First-principles data

Task: estimate the r2SCAN result for CsTa2Se4 (P-6m2).
Answer: shear modulus μ 24 GPa and Young's modulus 62 GPa